DFT results

compound	system	method	shortest bond from adsorbate Al to surface Ni [Å]	shortest bond from adsorbate Al to surface Al [Å]	shortest bond from adsorbate H to surface Ni [Å]	Al-C bond length within the adsorbate [Å]	C-H bond length within the adsorbate [Å]	Al-H bond length within the adsorbate [Å]
AlH(CH3) on Al/Ni-terminated NiAl(110) with preadsorbed acac (2.4 nm⁻²)	1.64 nm² cell, acac: acetylacetonate	rev-vdW-DF2	2.40	2.79	1.56	1.97	1.10	1.88